bare monoclinic ZrO2(001), etch step SOCl2(g) → Cl (on 2 Zr) + SOCl (on 1 O and 2 Zr), with the surface's Zr-O parted (SOCl2 breaking its S-Cl bond), 1.07 nm² cell / rev-vdW-DF2//r2SCAN+rVV10 (remark: not checked against measurements; the surface is metastable, as it has a lower form) / E$_{ads}$ of the reactant prior to reaction (more negative = stronger binding) -1.15 eV / ΔE$_{rxn}$ (separated reactants → product) -2.79 eV
hydroxylated ($\bar{1}$11) surface of monoclinic HfO$_{2}$ with 2.3 terminal and 2.3 bridging OH groups per nm², C atom (bonded to 2 H, N and C; one of 4 alike) of intact adsorbed SiH2(NEt2)2, surface coverage 0.57 nm⁻² / HSE06 ΔSCF on r2SCAN+rVV10 geometries (remark: not checked against measurements) / core-level C 1s binding-energy shift relative to C bonded to 2 H, N and C in gaseous SiH2(NEt2)2 -0.99 eV
3C-SiC (space group F-43m), Fe on Si's site, 3C polytype, charge 0, spin 2, about C3v symmetry, nucleus: C with 4 Si at 1.88 to 1.89 Å, 4.76 Å from the atom with the most spin, mean of 6 alike / PBEsol on HSE06 geometries (remark: may be spin-contaminated) / isotropic ¹³C hyperfine coupling constant 3.48 MHz / anisotropic ¹³C HFC A$_{aniso}$ (A∥ = A$_{iso}$ + 2A_aniso) 0.57 MHz / local spin population from Voronoi analysis 0.018 electrons
InAl$_{3}$P$_{4}$ (space group P$\bar{4}$3m, #215), Mo at the In position, atomically ordered alloy / HSE / shortest Mo–P bond length, q = +1 2.38 Å / displacement of Mo from the lattice site in charge state +1 0.02 Å / shortest Mo–P bond length, q = 0 2.42 Å / displacement of Mo from the lattice site in charge state 0 0.08 Å / shortest Mo–P bond length, q = -1 2.46 Å / displacement of Mo from the lattice site in charge state -1 0.01 Å
gaseous SeMe(OtBu), name: (tert-butoxo)(methyl)selenium / binary-encounter-Bethe (BEB) theory on G0W0 levels//ωB97X-D3(BJ) (remark: this method missed its lab check) / peak electron-impact TICS 21.1 Å²
orthorhombic Sb$_{2}$Se$_{3}$ (space group Pnma, #62), Ti at the Sb position, 4c Wyckoff site, 5 Se neighbors, mean distance 2.84 Å / r2SCAN+rVV10 (remark: a lower state may be missing; the spin is unsure; this charge state isn't settled) / μ_Ti in the PAW sphere at defect charge state q = 0 0.87 Bohr magnetons / μ_Ti in the PAW sphere at defect charge state q = -2 0.85 Bohr magnetons
As on Ga's site near the interface of Al2O3 on As-terminated GaAs(001), 8.1 Å into the GaAs from interface 2, the lower As-terminated (001) face of GaAs against Al2O3, at a site bonded to 4 As / r²SCAN (remark: one site in one model; shallow levels aren't counted) / thermodynamically stable charge state for E$_{F}$ at the GaAs valence band maximum 2 e / favored charge state under n-type-limit conditions, E$_{F}$ = E$_{C}$ of GaAs 0.00 e
Pd$_{2}$Si (space group P$\bar{6}$2m, #189), vacancy-mediated migration of Na, occupying the Pd lattice site, associated with a missing Pd atom / optB86b-vdW on r2SCAN geometries (remark: not checked against measurements) / solute–vacancy binding energy (positive = attractive) 0.13 eV